Calculations on GaAl2As3 (space group No. 119) (under biaxial strain of +1.2% in the (110) plane) with PBEsol (remark: without LO-TO splitting) yield a highest zone-center phonon of 380 cm-1. Calculations on TiSi3Ge4 (space group No. 6) with PET-OMat-S (machine-learned potential) (remark: without LO-TO splitting) yield a highest zone-center phonon of 442 cm-1. With PBEsol, we obtain for SnGeSeTe (space group No. 160) (under 1.5 GPa) (remark: without LO-TO splitting) a highest zone-center phonon of 166 cm-1. With MACE-MPA-0 (machine-learned potential), we obtain for Sb4BNAs4 (space group No. 82) (remark: without LO-TO splitting) a highest zone-center phonon of 459 cm-1. With r2SCAN, we obtain for Rb2Cu2SSe (space group No. 38) (remark: without LO-TO splitting) a highest zone-center phonon of 405 cm-1. With r2SCAN, we obtain for InAl5As3P3 (space group P3m1) (-1% biaxial strain in the (0001) plane) (remark: without LO-TO splitting) a highest zone-center phonon of 468 cm-1. With HSE06, we obtain for W3V (space group No. 65) (remark: without LO-TO splitting) a highest zone-center phonon of 274 cm-1. Calculations on CdZn5S4Te2 (space group Cm) with PBEsol (remark: without LO-TO splitting) yield a highest zone-center phonon of 312 cm-1.